Within PBEsol, a (100) film of CaZn$_2$Al$_2$ (thickness ≈ 8 Å, Ge substituted for the outermost Al) (remark: doubtful) is found to have a density of states within about 0.2 eV of the Fermi level of 0.335 states/eV per atom.
A (110) film of PtAg$_3$Zn$_4$ (thickness ≈ 8 Å, In substituted for the outermost Ag) was studied in r2SCAN, where its density of states within about 0.2 eV of the Fermi level equals 0.330 states/eV per atom.
A (001) film of LaPdGe$_2$ (thickness ≈ 9 Å, Y substituted for the outermost La) was studied in r2SCAN, where its density of states within about 0.2 eV of the Fermi level equals 0.457 states/eV per atom.
The (010) facet of TaNi$_4$Ga (space group C2/m) (11.7 Å slab) was studied in PBEsol, where its density of states within about 0.2 eV of the Fermi level equals 0.693 states/eV per atom.
Within LDA, the (110) facet of AuCu (space group Pm$\bar{3}$m) (4.3 Å slab) (remark: doubtful) is found to have a density of states within about 0.2 eV of the Fermi level of 0.376 states/eV per atom.
The (110) facet of TaWSi$_4$ (space group P4/mmm) (6.8 Å slab) was studied in LDA, where its density of states within about 0.2 eV of the Fermi level equals 0.685 states/eV per atom.
Within r2SCAN, the (001) facet of LiRuO$_3$ (space group Pnma) (5.0 Å slab) is found to have a density of states within about 0.2 eV of the Fermi level of 0.622 states/eV per atom.
The (110) surface of Ni3InAl2 (space group P4/mmm) (8.3 Å film) was studied in r²SCAN+rVV10, where its density of states within about 0.2 eV of the Fermi level equals 0.462 states/eV per atom.
Within HSEsol, Ni$_2$As (space group Fm$\bar{3}$m) is found to have a density of states within about 0.2 eV of the Fermi level of 0.594 states/eV per atom and a mean Fermi velocity of 6.468 10⁵ m/s.
The (110) surface of Ti4Ta4W3 (space group C2/m) (8.9 Å film) was studied in HSE06, where its density of states within about 0.2 eV of the Fermi level equals 0.844 states/eV per atom.
The (101) facet of Co$_8$Sn (space group I4/mmm) (9.7 Å slab) was studied in r2SCAN, where its density of states within about 0.2 eV of the Fermi level equals 0.614 states/eV per atom, its spin polarisation near the Fermi level equals -49.49 % and its largest spin moment on one atom equals 2.043 μB.
Fe$_2$Co$_2$Pd (space group I4/mmm) was studied in optB88-vdW, where its density of states within about 0.2 eV of the Fermi level equals 0.805 states/eV per atom, its spin polarisation near the Fermi level equals -45.01 % and its largest spin moment on one atom equals 2.560 μB.
The (001) surface of NiAuSn4 (space group P21/c) (13.2 Å film) was studied in MS0 (remark: doubtful), where its density of states within about 0.2 eV of the Fermi level equals 0.535 states/eV per atom.
The (11-20) surface of MgHf2C (space group R-3m) (8.1 Å film) was studied in r²SCAN+SOC, where its density of states within about 0.2 eV of the Fermi level equals 0.750 states/eV per atom.
Within PBEsol, SrCuGaN (space group P4/nmm) (remark: doubtful) is found to have a density of states within about 0.2 eV of the Fermi level of 0.272 states/eV per atom.
Y3AsS2 (space group P-3m1) was studied in r2SCAN, where its density of states within about 0.2 eV of the Fermi level equals 0.362 states/eV per atom.